DFT results

| Compound | Case | Method | Remark | Result |
|---|---|---|---|---|
| a stack of WS2, MoS2 and WS2 (bottom to top) in AbA CaC AcA stacking | sites lettered from the bottom, anions in capitals, strained to a common lattice | rev-vdW-DF2 | not checked against measurements; this method probably binds layers somewhat too strongly | interlayer binding energy (per interface) 22.66 meV/Å² |
| OH-terminated α-cristobalite SiO2(101) with 4.9 single Si-OH groups per nm² | band of the antisymmetric C-H stretch of CH3 bonded to O (6 modes per cell) at the reacting site before the step O-Hf(OMe)3* + H2S → O-Hf(OMe)2(SH)* + MeOH (earlier: Hf(OMe)4 monomer binds at O-H and loses OMe as MeOH), slab model with a cell area of 1.6 nm² | r2SCAN+rVV10 | not checked against measurements | infrared intensity (per cell, field normal to the surface) 41 km/mol |
| Ga2O3 (amorphous) | O atom (neighbours Ga at 1.90 Å (which has 4 O), Ga at 1.94 Å (4 O), Ga at 1.98 Å (5 O); 1.47 Å from the defect) at an O vacancy (charge +2; the missing O was bonded to 4 Ga; nearest metals Ga at 2.1 Å, Ga at 2.1 Å, Ga at 2.3 Å, Ga at 2.4 Å and Ga at 3.1 Å), broadening = 1 eV, energy calibrated to expt. ZnO peak | r2SCAN with a full core hole | such values missed their lab check; a learned potential made the glass | onset of the O K-edge absorption (where the cross-section reaches 0.25 Mb) 532.68 eV; centroid of the O K-edge absorption (over 528 to 548 eV) 538.76 eV; peak energy of the O K-edge absorption (1st of 3 peaks) 534.0 eV; peak energy of the O K-edge absorption (2nd of 3 peaks) 536.7 eV; peak energy of the O K-edge absorption (3rd of 3 peaks) 543.0 eV |
| amorphous indium-gallium oxide (1:2 In:Ga) | Ga atom (bonded to 4 O at 1.82 to 1.88 Å) (the lower in coupling of 2 such), quenched sample no. 8, free of defects | LAK on r2SCAN geometries | such values missed their lab check; a learned potential made the glass | quadrupole coupling C_Q of ⁷¹Ga 12.5 MHz |